Calculated properties

We ran r2SCAN+rVV10 on the reaction [C2F3O2]* + MoO2Cl2 → Cl* + [C2F3O2]MoO2Cl* at a full inhibitor layer of CF3COOH (bound by CF3COOH + OH* → C2O2F3* + H2O; 3.6 per nm²) on a-Al2O3 slab with 7.2 surface OH per nm² (slab cell with a surface area of 1.11 nm²) (remark: not checked against measurements; a chelated product may be lower; one patch of a glass that a learned potential made; other bonds change too; the slab has a lower form) and found that its ΔE, separated reactants → adsorbed products is 0.28 eV.
When HCl adsorbed on bare Cu(111) (coverage 1.14 per nm², intact) is calculated with r2SCAN+rVV10, the net charge of the adsorbed species by Bader partitioning is -0.01 e and the ΔWF on adsorption is -0.13 eV.
We ran r2SCAN-D4/SMD//B3LYP-D4 on the aqueous oxidation of the Si-Si bond of Si(OH)-Si across the dimer of a nine-atom cage cut from Si(100) and capped with H (a cluster model of silicon) by H2O2 (extra explicit H2O: 3, etchant: 1 mol/L, reaction type: multistep oxidation) (remark: this method missed its lab check; the change with temperature is unreliable) and found that its lg(k/s⁻¹) per bond from Eyring theory at 80 °C and c(etchant) = 1 mol/L is 2.3.
When gaseous InF3(NH2Me) is calculated with PBE0-D3(BJ), the permanent dipole moment is 6.44 D, the energy of the highest-lying occupied molecular orbital is -9.84 eV, the calculated HOMO/LUMO gap, ΔEH-L is 8.08 eV, the zero-point vibrational energy (ZPVE) is 191.2 kJ mol⁻¹, the standard-state entropy at 298 K is 411 J/(mol K) and the wavenumber of the strongest IR-active mode in the harmonic approximation is 592 cm^-1.
We ran RPBE//rev-vdW-DF2 on Al(CH3)F* on Rh(111) (remark: the same calculation in rev-vdW-DF2 missed its lab check; some starts fell apart, so it may be short-lived) and found that its formation energy relative to Al(s), CH4(g), HF(g) and H2(g) is -1.73 eV.
When tetragonal (P42/nmc) HfO2 with Al on 6.25% of the cation sites and compensating vacancies on 1.56% of the O sites (clamped to the polar phase's (001) plane at -3% biaxial strain, in its own lowest orientation, one quasi-random Hf30Al2O63 cell) is calculated with PBEsol (remark: the same calculation in r2SCAN+rVV10 missed its lab check; the tetragonal cell is distorted, and is tetragonal only on average), the relative energy with respect to the ferroelectric Pca2_1 film is -2.0 meV per formula unit.
We ran r2SCAN+rVV10 on an unsupported 5-cation-layer Hf0.5Zr0.5O2 (-111) slab cleaved from the monoclinic P21/c phase (alternating planes of hafnium and zirconium, uptake of 1 HF per 44 Å² cell on each face) (remark: not checked against measurements; sensitive to the arrangement of H; the k-mesh can miss a band edge) and found that its ionisation potential referenced to the higher of the two faces' vacuum levels is 6.90 eV, its surface ionization potential on the side where the vacuum level lies lower is 6.82 eV, its electron affinity χ on the side with the higher vacuum level is 2.47 eV, its electron affinity (EA) on the lower-vacuum-level side is 2.39 eV and its calculated bandgap energy (counting any surface states) is 4.42 eV.
When a Hf atom (in HfI4; bonded to 4 I, and to O of the surface) of reacted HfI4 (inserted into a surface Si-O bond) on dehydrated amorphous SiO2 with strained, exposed Si sites and 1.4 free OH/nm² (adsorbate coverage of 0.69 per nm²) is calculated with r2SCAN ΔSCF on r2SCAN+rVV10 geometries (remark: its lab check passed, but had no case like this; one small patch, and a learned potential made the glass; the surface is metastable, as it has a lower form; its calibration, in a metal, may not carry over; other products may be lower; less sure for a transition metal in a compound), the binding energy Eb of the hafnium 4f7/2 level with respect to the vacuum level of the surface without adsorbates (calibrated to one measured line) is 22.72 eV.
When the reaction HCl* → Cl* + H* on Co/Si-terminated CoSi(100) precovered with 8.5 Cl per nm² (lateral cell area: 1.17 nm²) is calculated with harmonic transition-state theory on rev-vdW-DF2 (remark: this method missed its lab check on clean surfaces' barriers; the surface itself rearranges; the layer rearranges into a higher form than its reference, and a lower one may exist), the log10 of the backward rate constant in site⁻¹ s⁻¹ at 300 °C and unit coverages is 10.2.
When the reaction O-H* + MoO2Cl2 → O-MoO2Cl* + HCl at a full inhibitor layer of bis(dimethylamino)dimethylsilane (bound by SiMe2(NMe2)2 + H* → SiC4H12N* + C2H7N; 3.1 per nm²) on amorphous Ta2O5 with 4.7 OH per nm² (1.27 nm² cell) is calculated with r2SCAN+rVV10 (remark: not checked against measurements; one patch of a glass that a learned potential made; the slab has a lower form), the ΔE, separated reactants → adsorbed products is 0.39 eV.
We ran PBE0-D3(BJ)//ωB97X-D3(BJ) on gaseous Hf(OMe)4 (name: tetramethoxohafnium) (remark: not checked against measurements; the ion is at best metastable) and found that its EA (adiabatic) is -0.71 eV and its anion VDE is 1.12 eV.
We ran scalar-relativistic r2SCAN on a free pair of neutral vanadium and nickel atoms (state: lowest found, energy reference: free atoms) (remark: not checked against measurements; r2SCAN's free V atom has a configuration that isn't the lowest in CCSD(T)) and found that its interaction energy at a separation of 0.8 Å is 175.7 eV, its interaction energy at a separation of 0.9 Å is 103.8 eV, its interaction energy at a separation of 1 Å is 60.79 eV, its interaction energy at a separation of 1.1 Å is 34.79 eV, its interaction energy at a separation of 1.2 Å is 19.36 eV and its interaction energy at a separation of 1.3 Å is 10.33 eV.